{"compound": "Ba/W co-substituted Pca2₁ ZrO2 (Ba on 3.12% of cation sites, W on 3.12% of cation sites)", "system": "stress-free, Zr30BaWO64 SQS supercell, one configuration", "method": "r2SCAN+rVV10", "remark": "not checked against measurements; uncertain, as one strain is very soft", "Hill average of the bulk modulus, KH [GPa]": 184, "shear modulus G (VRH) [GPa]": 98}
{"compound": "reaction Hf(MeCp)* → Hf* + (MeCp)* on Hf/N-terminated HfN(100)", "method": "rev-vdW-DF2", "remark": "DFT didn't follow the whole path", "r(Hf···C) of the scissile bond in the transition structure [Å]": 3.24, "TS imaginary mode frequency with a frozen slab (absolute value) [cm-1]": 56, "Q_ads^TS (Bader, net) [e]": -0.48, "ZPE correction to the forward barrier [eV]": -0.08}